First-principles data

At the r2SCAN level, C on O's site next to interstitial H in monoclinic ZrO2 (P21/c) (in its lowest form at each charge) (remark: its two charges lie on unlike sites or axes; not checked against measurements) shows a (+/-) charge transition level above the VBM of 2.17 eV, a pressure coefficient of the (+1/-1) transition level relative to the valence band maximum of 20 meV/GPa and a pressure coefficient of EC − ε(+1/-1) of -20 meV/GPa. At the r2SCAN level, Cd substituting for Si (Cd_Si) in β-Si3N4 (overall spin moment 1 μB when the defect charge is +1, 2 μB when it is 0) (remark: the spin is unsure; one charge would lose its carrier to a band; this method missed its lab check) shows a (+/0) charge transition level above the VBM of -0.66 eV and a (+/0) charge transition level below the CBM of 5.65 eV. At the DD-RSH-CAM level, interstitial H in BN (F-43m) (remark: not checked against measurements) shows a (+/-) charge transition level above the VBM of 4.44 eV and a (+/-) charge transition level below the CBM of 2.10 eV. According to r2SCAN+rVV10, Au on Mo's site in free-standing monolayer 2H-MoS2 (remark: such values missed their lab check) has a (2+/+) charge transition level above the VBM of -0.60 eV, a (2+/+) charge transition level below the CBM of 2.37 eV, a vacuum-aligned ε(+2/+1) of -6.76 eV, a (+/0) charge transition level above the VBM of 0.35 eV, a (+/0) charge transition level below the CBM of 1.41 eV and a vacuum-aligned ε(+1/0) of -5.81 eV.